Task: estimate the r2SCAN result for full-Heusler GeMnRh2.
Answer: spin moment per Rh atom 0.55 μ_B and spin moment per Mn atom 3.87 μ_B

Q: What does r2SCAN+D3 give for pyrite-type rhodium diselenide?
A: The spin moment per Rh atom is 0.00 μ_B.